Relaxed structures from a DFT study of N on O's site near the interface of amorphous Al2O3 on amorphous InGaZnO4

They can include metastable forms and reference structures, such as a clean host or a free molecule. Learned potentials proposed many of the starting structures, and made any amorphous part.

A periodic cell (Al52Ga20In20O158Zn20), relaxed in r2SCAN:
270
Lattice="11 0 0 0 11 0 0 0 25.6374" pbc="T T T"
O 0.237 10.221 0.053
O 7.563 9.598 0.217
Ga 8.342 3.986 0.425
In 2.689 4.037 0.455
O 5.806 7.278 0.534
Zn 3.757 0.615 0.611
Zn 7.053 0.385 0.701
In 3.753 7.677 0.906
O 1.579 7.778 0.95
In 9.441 9.221 0.943
O 5.907 3.321 1.13
Ga 5.751 5.412 1.059
O 3.903 5.525 1.205
O 9.031 5.477 1.289
In 10.954 6.402 1.391
O 3.38 9.884 1.438
Zn 1.472 9.674 1.502
O 3.302 2.288 1.616
O 9.155 2.796 1.591
Zn 0.002 3.201 1.741
O 0.547 1.282 1.758
O 1.09 4.721 2.061
O 5.737 0.397 2.235
O 8.822 10.807 2.318
Ga 5.649 2.221 2.519
O 9.637 7.792 2.566
O 6.389 5.661 2.848
Ga 10.418 0.468 2.964
O 4.318 7.815 2.991
Zn 8.446 5.989 3.101
O 0.471 9.885 3.312
Ga 2.811 2.137 3.376
In 4.26 9.987 3.386
Zn 8.778 2.964 3.493
O 0.978 6.869 3.598
O 7.081 2.175 3.721
O 4.548 2.834 3.9
Ga 1.379 5.017 3.931
In 7.393 0.032 4.049
Zn 5.002 4.825 3.986
Ga 10.735 8.233 3.988
O 2.943 0.488 4.116
O 1.498 3.124 4.143
Zn 2.847 7.261 4.113
O 9.402 4.58 4.292
In 6.024 7.45 4.269
O 10.053 1.551 4.412
O 6.02 9.518 4.377
O 3.201 5.332 4.545
O 7.939 6.944 4.946
Zn 1.606 10.341 4.946
O 2.931 8.937 5.046
O 8.753 10.104 5.381
Ga 5.721 2.528 5.456
Zn 0.057 3.101 5.529
O 6.193 4.333 5.523
O 0.873 5.032 5.838
O 10.678 8.271 5.802
O 6.631 1.017 5.893
In 8.29 5.027 5.987
O 5.075 6.934 6.108
In 9.723 0.631 6.394
In 2.798 4.226 6.425
O 4.149 2.485 6.572
In 8.624 8.319 6.569
O 0.786 10.846 6.65
Zn 0.268 6.617 6.73
In 3.82 8.384 6.871
Zn 2.72 1.048 6.989
O 1.479 2.626 7.02
O 9.693 2.737 6.968
O 4.143 10.531 7.245
Zn 5.67 5.513 7.357
O 9.381 6.391 7.365
O 1.725 7.741 7.593
In 6.341 10.932 7.608
O 7.399 4.501 7.828
O 7.011 8.94 7.815
Ga 0.73 9.338 7.768
O 8.435 0.498 8.103
O 4.024 4.616 8.116
In 8.058 2.611 8.508
Ga 4.413 2.761 8.515
O 6.047 1.886 8.647
In 0.2 3.063 8.639
O 10.092 9.119 8.677
Zn 8.516 5.611 9.022
O 4.16 8.438 8.976
O 3.221 1.314 9.077
Ga 3.798 10.352 9.117
O 1.896 9.896 9.199
O 5.935 6.212 9.28
O 9.47 3.907 9.6
Zn 2.277 7.809 9.594
O 10.795 1.3 9.728
In 6.257 8.253 9.66
O 1.662 3.811 9.926
Zn 1.508 0.578 10.024
O 5.473 10.518 10.004
In 9.264 10.923 9.999
Ga 4.657 5.298 10.206
Ga 9.977 7.963 10.188
O 8.335 7.075 10.309
O 4.567 3.411 10.385
O 0.556 7.077 10.447
O 8.022 1.596 10.591
Zn 6.069 1.435 10.65
O 3.175 6.406 10.7
Ga 2.878 2.911 11.08
In 1.288 5.336 11.359
O 9.797 9.377 11.442
In 9.318 2.956 11.56
O 3.108 9.2 11.613
O 2.149 1.33 11.682
O 5.35 5.901 12.015
Zn 7.472 6.176 11.99
Ga 4.144 7.45 11.995
O 5.68 8.556 12.045
Zn 4.778 10.353 12.011
O 10.864 4.144 12.322
O 5.12 1.221 12.35
O 2.742 4.16 12.427
O 7.964 4.359 12.366
O 10.106 1.225 12.75
Ga 0.931 1.201 13.025
Ga 1.91 8.888 12.96
O 8.094 7.66 13.243
Ga 9.625 8.731 13.19
Zn 4.316 4.714 13.258
O 3.095 7.503 13.544
O 0.366 7.93 13.5
Ga 6.531 8.495 13.786
O 1.426 10.526 13.763
Ga 5.828 1.863 13.897
O 7.662 2.097 13.997
Al 0.102 3.937 14.045
Al 7.809 3.925 14.066
O 5.706 3.735 14.196
O 6.375 10.257 14.172
O 0.98 2.426 14.375
O 1.127 5.293 14.47
In 9.242 0.896 14.717
O 9.441 9.753 14.695
O 9.502 3.854 14.816
O 7.364 5.404 14.98
Al 0.59 6.89 14.986
O 3.99 5.563 15.221
O 5.517 7.72 15.161
Al 3.667 7.425 15.261
O 3.222 9.341 15.472
Al 1.752 10.34 15.484
O 5.232 1.241 15.604
Al 5.665 5.039 15.639
O 10.01 7.118 15.753
Al 6.307 10.819 15.801
Al 2.314 4.879 15.93
O 2.913 3.159 15.97
O 2.016 6.949 16.055
Al 1.224 2.273 16.217
Al 8.348 6.377 16.168
O 7.945 0.141 16.333
O 10.355 1.727 16.347
Al 9.623 8.845 16.294
O 0.476 9.474 16.331
O 2.085 0.724 16.458
Al 4.37 2.462 16.639
O 0.548 3.989 16.556
O 7.875 8.095 16.564
Al 9.714 3.49 16.674
O 5.532 3.752 16.931
O 7.976 2.857 17.026
Al 6.087 7.763 17.014
O 6.401 6.008 17.119
Al 3.887 9.417 17.076
O 5.631 9.764 17.116
O 4.099 7.658 17.24
O 8.816 5.07 17.276
Al 8.035 1.272 17.662
Al 7.093 4.319 17.68
O 2.461 5.083 17.746
Al 2.642 6.802 17.998
Al 0.953 9.441 18.063
O 4.066 1.695 18.239
O 10.059 8.912 18.243
O 2.736 10.031 18.186
O 1.339 2.267 18.266
Al 0.994 4.192 18.409
O 6.605 0.745 18.516
Al 2.464 0.852 18.499
O 10.124 3.358 18.594
O 1.296 7.806 18.574
O 10.977 5.605 18.824
O 9.213 0.852 18.856
Al 10.743 1.755 19.029
O 6.004 8.214 19.005
Al 6.339 10.009 18.975
Al 10.584 7.273 19.117
O 0.462 10.858 19.068
Al 9.254 4.951 19.186
O 8.813 6.788 19.254
O 7.404 4.36 19.41
Al 9.542 10.217 19.405
Al 5.274 1.364 19.485
O 3.548 6.543 19.633
O 7.902 9.57 19.76
O 5.026 10.646 20.032
O 1.783 4.132 20.234
Al 4.918 7.439 20.238
Al 7.591 7.638 20.161
O 2.616 0.644 20.335
O 6.035 2.47 20.62
O 6.261 6.407 20.609
O 0.253 1.755 20.758
Al 6.297 4.636 20.819
Al 2.96 5.341 20.781
O 9.701 4.713 20.93
O 10.876 7.341 20.889
Al 0.852 10.991 20.93
O 1.904 9.402 20.989
Al 3.563 10.194 21.02
O 9.969 10.318 21.126
O 4.419 4.492 21.44
Al 1.313 2.934 21.461
O 4.286 8.475 21.545
Al 0.07 5.651 21.628
Al 1.264 7.994 21.738
O 8.544 7.816 21.765
O 1.884 6.288 21.863
Al 6.928 1.895 22.026
O 7.197 8.521 21.957
Al 8.428 9.867 22.021
O 8.546 2.466 22.424
O 7.286 4.789 22.371
O 7.035 0.161 22.509
O 2.718 2.455 22.494
Al 8.995 4.293 22.482
O 0.496 4.013 22.596
O 1.07 0.079 22.746
O 3.976 10.95 22.679
Al 4.204 3.395 22.86
O 10.034 5.925 23.148
O 5.748 2.542 23.152
Al 2.556 0.842 23.271
Al 4.401 7.941 23.295
O 5.165 6.42 23.389
O 0.638 8.425 23.361
O 9.292 9.474 23.557
Al 5.53 10.849 23.573
Al 6.72 5.832 23.702
Al 9.432 7.577 23.692
Al 10.905 10.208 23.846
Al 8.984 2.058 24.101
O 5.515 9.153 24.063
O 7.762 7.173 24.241
Al 0.171 4.421 24.28
O 10.296 1.003 24.386
O 9.428 3.81 24.371
O 3.044 7.9 24.426
O 4.141 3.57 24.619
Al 1.305 7.51 24.788
O 2.277 0.857 24.973
Al 5.808 2.732 25.003
O 1.139 5.699 25.002
O 5.341 0.843 25.065
O 6.797 4.724 25.125
Al 6.699 8.307 25.093
O 7.59 2.04 25.169
O 10.276 7.652 25.339
O 0.817 3.103 25.399
Al 0.644 1.205 25.596

A periodic cell (Al104Ga40In40NO315Zn40, charge +5), relaxed in HSE06:
540
Lattice="11 11 0 -11 11 0 0 0 25.6374" pbc="T T T"
Al 0.501 0.998 0.065
O 7.668 9.585 0.118
O 0.365 10.03 0.136
O -3.376 9.477 0.224
O 0.153 21.081 0.208
In 2.58 14.959 0.445
Ga -2.597 4.017 0.46
In 2.665 4.043 0.55
O 5.784 7.418 0.517
O -5.201 7.116 0.625
Zn 3.67 11.634 0.612
Ga -2.988 14.683 0.565
Zn -4.041 11.213 0.727
Zn 7.034 11.321 0.685
Zn -7.418 11.53 0.766
In 3.683 7.717 0.886
O 1.557 7.86 0.991
In -1.505 9.178 1.018
Ga -5.245 16.586 1.027
In -7.274 7.47 1.136
O -4.952 14.166 1.132
O 1.507 18.568 1.064
In -1.609 20.1 1.112
O -1.9 5.521 1.244
O 3.922 5.571 1.157
In 0.098 6.313 1.234
O 5.924 14.281 1.22
O -2.06 16.208 1.242
Ga 5.718 16.276 1.156
O 3.867 16.337 1.373
In -0.139 17.161 1.408
O 3.419 9.895 1.482
Zn -0.13 14.006 1.509
O -1.845 2.819 1.64
O -7.653 9.75 1.57
O 0.409 12.089 1.636
O 3.146 13.254 1.609
Zn 1.452 20.464 1.575
O -7.755 13.262 1.671
O -1.98 13.575 1.661
Zn 0.04 3.072 1.777
Zn 1.529 9.793 1.756
O 0.484 1.147 1.859
O 0.941 15.486 2.136
O 1.081 4.607 2.176
O -5.216 11.295 2.341
O 5.842 11.341 2.281
O -2.184 10.654 2.435
O -1.235 7.703 2.531
O 8.843 10.644 2.476
Ga -5.235 13.121 2.574
Ga 5.832 13.144 2.598
O -1.393 18.572 2.62
O -4.638 16.657 2.834
O -4.586 5.591 2.92
O 4.36 7.792 2.982
Ga -0.611 11.407 3.003
Zn -2.474 5.951 3.078
O -6.681 7.699 3.122
Ga 10.437 11.314 3.097
Zn -2.604 16.837 3.063
O 0.47 9.856 3.434
In 4.337 9.943 3.388
Ga -8.141 13.059 3.45
Ga 2.876 13.068 3.396
O 0.459 20.709 3.379
In -6.747 9.881 3.484
Zn -2.129 2.89 3.561
O 1.084 6.803 3.647
Zn -2.164 13.861 3.57
O 1.011 17.704 3.654
O -3.875 13.077 3.838
O 7.198 13.07 3.824
O -6.389 13.734 3.904
O 4.624 13.703 3.898
Ga 1.416 4.957 3.996
Ga -0.177 8.128 3.975
Zn -5.975 15.734 3.987
Zn 4.995 15.713 4.002
Ga 1.369 15.861 3.957
Ga -0.245 19.029 3.999
Zn 2.932 7.194 4.134
In -3.622 10.926 4.127
O 2.963 11.385 4.055
In 7.436 10.958 4.168
O -8.066 11.389 4.154
Zn 2.844 18.125 4.249
O 1.624 3.064 4.306
O -1.622 4.553 4.329
In -4.963 7.347 4.327
In 6.027 7.411 4.298
O 1.653 14.014 4.338
O -1.677 15.542 4.304
O -4.976 9.406 4.417
O 6.06 9.46 4.401
O -0.87 1.454 4.507
O -0.876 12.487 4.471
O 3.248 5.255 4.585
O 3.202 16.21 4.584
O -3.048 6.91 4.964
Zn -9.394 10.21 4.987
Zn 1.675 10.274 5
O -3.1 17.907 5.017
O -8.061 8.828 5.118
O 2.986 8.869 5.08
O -2.254 10.071 5.475
O 8.795 10.074 5.5
Ga -5.254 13.44 5.495
Ga 5.698 13.436 5.534
O 6.173 15.234 5.549
O -4.806 15.258 5.534
Zn 0.13 3.001 5.629
Zn 0.136 13.97 5.662
O -0.338 8.184 5.774
O -0.336 19.141 5.788
O 0.902 4.96 5.889
O 0.858 15.916 5.875
In -2.756 5.008 5.972
O -4.414 11.898 5.955
O 6.606 11.932 5.972
In -2.72 16.012 5.995
O 5.074 6.888 6.108
O -5.917 6.86 6.153
In 2.809 4.098 6.419
In -1.238 11.553 6.448
In 2.789 15.065 6.395
In 9.795 11.553 6.507
In -2.342 8.25 6.57
O -6.829 13.398 6.604
O 4.132 13.352 6.601
In -2.333 19.253 6.591
Zn 0.268 6.563 6.713
O -10.168 10.737 6.704
O 0.819 10.77 6.692
Zn 0.28 17.529 6.738
In -7.154 8.298 6.926
In 3.842 8.32 6.895
O -1.252 2.625 7.035
O -1.253 13.605 7.049
O 1.512 2.554 7.131
Zn -8.245 11.965 7.079
Zn 2.747 11.956 7.119
O 1.496 13.554 7.191
O -6.853 10.407 7.281
O 4.161 10.407 7.304
Zn -5.332 16.416 7.312
Zn -5.373 5.407 7.409
O -1.617 6.335 7.364
O -1.611 17.322 7.388
O 1.726 7.702 7.59
O 1.729 18.671 7.619
In -4.627 10.815 7.665
In 6.342 10.853 7.683
O -3.579 4.446 7.796
O -3.936 8.817 7.82
O 7.065 8.863 7.805
Ga 0.783 9.305 7.842
O -3.557 15.405 7.801
Ga 0.809 20.289 7.878
O 3.978 15.514 8.044
O 4.029 4.548 8.081
O -2.542 11.412 8.133
O 8.429 11.437 8.147
In -2.902 13.534 8.519
In 8.059 13.555 8.482
Ga -6.553 13.695 8.546
Ga 4.389 13.73 8.581
O -0.874 20.049 8.642
In 0.212 2.999 8.743
O -0.869 9.069 8.681
O -4.904 12.856 8.67
O 6.056 12.899 8.687
In 0.239 14.034 8.796
Zn -2.461 5.527 9.011
O -6.826 8.322 9.017
O 4.181 8.316 9.001
Zn -2.463 16.504 9.023
O -7.686 12.183 9.111
O 3.32 12.177 9.105
O 5.935 6.139 9.212
Ga -7.135 10.224 9.162
Ga 3.855 10.208 9.195
O -5.088 6.107 9.318
O -9.037 9.752 9.323
O 1.934 9.8 9.274
O -0.067 1.091 9.524
Zn 2.23 7.652 9.547
O -1.591 3.785 9.608
In -4.744 8.142 9.643
In 6.289 8.151 9.595
Zn 2.23 18.574 9.585
O -0.088 12.176 9.696
O -1.555 14.797 9.661
O -5.331 10.364 9.798
O 5.654 10.385 9.841
O 1.641 3.887 9.927
In -1.64 10.885 9.97
In 9.339 10.918 9.988
Ga 4.602 5.285 10.113
Zn -9.382 11.467 10.111
Zn 1.652 11.544 10.075
O 1.62 14.917 10.054
Ga -1.031 18.892 10.133
Ga -1.036 7.91 10.182
O -2.699 18.046 10.229
O -2.677 7.034 10.258
O 0.503 6.989 10.443
O -6.49 14.425 10.358
O 4.475 14.431 10.414
Ga 4.667 16.291 10.374
O 0.453 17.9 10.431
Zn -4.859 12.2 10.57
Zn 6.102 12.285 10.595
O -2.916 12.471 10.589
O 8.053 12.484 10.597
O 3.171 6.396 10.713
O 3.182 17.409 10.788
Ga 2.826 2.956 11.055
Ga 2.821 14.032 11.217
O -1.302 20.346 11.31
O -1.315 9.357 11.36
In 1.213 5.332 11.527
In -1.85 2.893 11.635
O 3.308 9.322 11.608
O -8.852 12.379 11.684
O 2.199 12.382 11.697
In -1.731 13.79 11.666
In 1.132 16.297 11.656
O 5.399 5.924 11.921
Ga 4.208 7.488 11.897
O -7.705 9.327 11.927
Zn -3.48 17.188 11.932
Zn -3.52 6.221 11.962
Ga -6.841 7.488 12.021
O -5.179 8.452 11.972
O 5.811 8.509 11.979
O -0.14 3.837 12.143
O -5.608 5.897 12.069
O -5.78 12.191 12.246
Zn 4.95 10.313 12.251
O 5.251 12.179 12.315
O 0.076 14.421 12.349
O 2.748 4.153 12.428
O -2.978 4.456 12.428
Zn -6.077 10.297 12.414
O -2.834 15.443 12.394
O 2.759 15.231 12.595
O -0.873 1.179 12.719
O -0.944 11.99 12.838
Ga 2.067 9.057 12.938
Ga 0.867 12.323 12.942
Ga 0.95 1.276 13.044
Zn 4.335 4.768 13.11
Ga -1.286 19.813 13.082
Ga -1.331 8.912 13.166
O -2.797 18.66 13.199
O -2.779 7.691 13.277
O 3.178 7.565 13.45
O 0.447 8.199 13.389
Ga -8.825 9.036 13.377
Zn 4.331 15.838 13.441
O 0.447 19.182 13.472
O 0.357 16.522 13.64
O 3.204 18.311 13.558
Ga 6.634 8.432 13.739
O 1.57 10.648 13.726
Ga -5.101 12.961 13.717
O 0.802 5.532 13.772
Ga -4.418 8.354 13.78
Ga 5.899 12.967 13.811
Al 0.002 4 13.878
O -9.634 10.714 13.925
O -3.289 13.128 13.853
O 7.753 13.144 13.932
O -5.185 14.834 14.015
Al -3.111 14.946 14.043
Al -3.279 4.002 14.107
O -4.824 10.112 14.096
O 6.246 10.162 14.146
Al 0.138 14.841 14.144
O 5.814 14.773 14.099
O 0.987 2.6 14.302
O 1.046 13.31 14.438
O 9.36 9.832 14.546
Al 0.66 6.963 14.687
O -1.489 9.874 14.712
In 9.333 11.968 14.671
Al 0.457 17.871 14.695
O -1.508 3.968 14.811
In -1.737 12.006 14.833
O -1.52 14.617 14.857
O -3.606 5.475 15.132
O 4.064 5.571 15.128
O 5.609 7.6 15.123
O -3.551 16.408 15.075
Al 3.678 7.392 15.17
O -8.121 9.147 15.198
O -5.33 7.517 15.257
O 3.211 9.291 15.4
Al 1.811 10.431 15.436
O -5.767 12.358 15.361
Al -5.276 16.048 15.391
O 4.022 16.612 15.411
Al 3.475 18.419 15.369
O 5.378 12.353 15.559
O -0.777 7.189 15.659
Al -9.281 10.386 15.653
Al -4.884 10.846 15.692
Al 6.346 10.874 15.721
O 1.827 17.633 15.732
O -0.998 18.222 15.653
O 2.029 6.768 15.785
O 3.011 3.289 15.875
Al -5.272 5.593 15.866
Al 2.446 4.964 16.031
Al -2.354 6.419 16.012
O 3.062 14.255 16.001
O 0.663 15.131 16.044
Al 1.306 2.423 16.071
Al 2.389 15.927 16.127
Al -1.406 19.947 16.084
Al -1.183 8.909 16.207
O -3.25 11.247 16.241
Al 1.429 13.349 16.192
Al -2.53 17.435 16.188
O -0.551 1.841 16.283
O 0.552 9.566 16.339
O 7.996 11.163 16.262
O -8.834 11.908 16.344
O 0.696 4.162 16.448
O -2.856 8.139 16.368
O 2.262 11.76 16.446
Al -6.502 13.586 16.439
O 7.925 8.176 16.527
O 0.256 20.671 16.462
Al -1.18 3.556 16.618
O -0.457 12.771 16.557
Al 4.575 13.63 16.599
Al -1.162 14.49 16.686
O -5.303 14.891 16.737
O -5.591 9.683 16.805
Al 6.12 7.822 16.898
Al -4.554 8.149 16.903
O 5.663 15.016 16.893
Al 3.89 9.38 16.979
O 5.646 9.748 17.015
O 8.076 13.877 17.033
O -2.061 5.129 17.222
O 4.098 7.613 17.16
O -2.909 13.731 17.223
O -2.036 16.061 17.214
O -7.211 7.628 17.288
O -4.439 6.299 17.415
O -4.315 17.169 17.413
Al -3.74 4.351 17.587
Al 8.096 12.273 17.609
Al -3.737 15.236 17.558
O 2.594 5.153 17.811
Al -3.142 12.085 17.792
Al -6.944 9.262 17.861
O -8.45 10.124 17.876
O 2.342 16.164 17.89
O -6.741 12.812 17.962
Al 1.044 9.529 18.063
O 1.526 13.46 18.114
Al 0.852 20.468 18.148
O 1.456 2.357 18.231
Al 2.737 6.849 18.159
O 2.899 10.032 18.171
Al -8.344 11.985 18.181
O 4.251 12.78 18.164
Al 1.094 4.261 18.422
O -0.862 9.043 18.403
Al 2.585 11.919 18.372
Al 2.648 17.805 18.37
O -0.728 3.416 18.54
O 1.349 7.862 18.479
O 6.684 11.675 18.467
O -0.652 14.486 18.53
O 1.238 18.819 18.621
O -0.957 19.934 18.591
O -4.306 8.469 18.675
O -4.55 11.473 18.672
Al -0.156 12.711 18.661
O 0.091 5.689 18.81
Al 6.232 9.972 18.822
O 0.802 11.106 18.816
O -1.718 11.762 18.773
O 9.275 11.946 18.827
Al 1.157 15.166 18.788
O 6.024 8.163 18.911
Al -0.109 1.79 18.988
Al -3.822 6.799 19.104
Al -0.375 7.363 19.116
Al -1.567 4.98 19.178
O -10.552 10.921 19.183
Al -3.822 17.418 19.152
O -3.539 4.573 19.341
O -2.102 6.76 19.257
O -3.533 15.55 19.31
Al -1.588 15.891 19.329
O -2.123 17.711 19.354
Al -0.385 18.353 19.424
Al 9.641 10.377 19.479
Al -5.93 12.38 19.516
Al 5.362 12.383 19.466
O 0.143 16.597 19.453
O -6.521 9.259 19.633
Al -1.486 10.25 19.646
O 3.505 6.674 19.78
Al -4.639 9.895 19.794
O 7.812 9.739 19.919
O -7.693 11.771 19.911
O 3.527 17.642 19.893
O 5.152 10.651 20.036
O 2.856 11.769 20.236
O 1.793 4.235 20.306
O -4.986 6.353 20.342
Al 4.952 7.529 20.308
O 2.096 15.017 20.312
O 5.983 6.139 20.425
O -2.99 10.093 20.487
O 0.379 12.885 20.469
O -5.102 13.673 20.512
O 6.191 13.493 20.586
O 0.437 1.775 20.746
Al -6.143 7.696 20.715
Al 1.111 11.19 20.696
Al 6.258 15.641 20.799
O -1.171 4.689 20.908
Al 2.913 5.458 20.94
O -0.109 7.443 20.872
O 2.057 9.501 20.898
O -5.489 11.223 20.894
Al -4.975 15.419 20.914
O -9.086 9.674 20.999
Al -7.339 10.343 20.983
O -0.466 10.327 21.05
Al 3.669 10.283 21.006
Al 3.045 16.342 20.972
N 7.731 9.232 21.127
Al -10.318 10.996 21.077
O -1.459 15.668 21.098
O 9.891 10.599 21.213
O -0.025 18.556 21.155
O 6.944 8.393 21.363
O -4.792 8.712 21.411
Al 1.295 3.045 21.518
Al 1.396 13.882 21.479
O 4.517 15.452 21.526
O 4.354 8.576 21.584
O 4.241 4.485 21.661
Al 0.063 5.792 21.675
Al 1.265 8.171 21.686
Al 0.052 16.683 21.698
Al -4.498 12.475 21.871
Al 1.661 19.045 21.855
O 1.831 6.439 21.953
O -7.361 8.198 22.001
O 1.863 17.206 21.965
Al -3.43 9.568 22.118
Al 7.002 13.012 22.073
O -2.832 13.144 22.238
O -3.673 4.781 22.301
Al -2.347 14.889 22.345
O -3.936 15.696 22.387
O -2.365 2.498 22.479
Al -1.921 4.346 22.47
Al 8.711 10.33 22.461
O 1.125 11.402 22.523
O 0.566 15.002 22.517
O -8.422 13.35 22.575
O 2.799 13.494 22.559
O 0.475 4.083 22.681
O 4.045 11.03 22.668
O 7.174 11.267 22.687
O -7.2 10.846 22.809
Al -0.399 10.327 22.852
O -10.087 11.046 22.861
Al 4.249 14.405 22.945
O -1.142 6.033 23.015
O -1.947 9.156 22.998
O -4.122 10.981 23.003
Al -6.939 14.269 22.957
O -5.478 13.293 23.132
O 0.605 8.811 23.224
O 5.77 13.496 23.201
O -5.777 6.316 23.317
Al 2.593 11.886 23.265
O -0.801 16.956 23.303
O 5.11 6.603 23.436
Al 4.325 8.124 23.352
Al -8.582 11.753 23.395
O -1.501 20.205 23.506
Al -6.688 7.725 23.559
Al 5.54 10.988 23.629
O 1.027 19.404 23.587
Al -4.253 5.733 23.709
Al -4.4 16.814 23.701
Al -1.613 7.557 23.756
Al -5.705 10.7 23.775
Al -2.235 12.789 23.905
Al -1.536 18.397 23.931
O 5.594 9.265 23.994
O -1.688 14.546 24.015
Al 0.107 20.91 24.021
O -0.918 11.637 24.144
O -3.295 18.204 24.051
Al -2.009 2.077 24.19
O -3.307 7.167 24.189
Al 0.011 15.28 24.154
O -5.618 9 24.266
O -1.527 3.822 24.42
Al 0.267 4.148 24.419
O 2.946 8.289 24.463
O 10.109 11.817 24.484
O -6.923 14.437 24.711
O 4.172 14.563 24.701
O 3.136 18.418 24.768
Al 1.128 8.496 24.932
O 2.229 11.727 24.932
Al 1.39 18.226 24.907
Al 6.7 8.344 25.015
Al -5.332 13.506 25.012
O -4.183 4.642 25.144
O -8.86 11.594 25.081
O -3.503 12.966 25.13
Al 5.839 13.744 25.082
O 1.059 16.437 25.124
O 1.152 5.375 25.235
O -0.662 7.74 25.245
Al -4.344 8.189 25.219
O -5.804 11.715 25.244
O 5.324 11.873 25.153
O 7.586 13.031 25.22
O -4.294 15.819 25.182
O 0.616 13.877 25.267
Al 0.521 11.916 25.428
O 0.77 2.808 25.46
O -0.789 18.553 25.503
